DFT results

Calculations on zinc-blende magnesium telluride (+1.6% biaxial strain in the (001) plane) with DFT (r2SCAN) (remark: without LO-TO splitting) yield a highest zone-center phonon frequency of 236 cm-1. Experiment gives unstrained MgTe (phase not stated) a zone-centre TO phonon of 235 cm⁻¹ (300 K, Raman spectroscopy).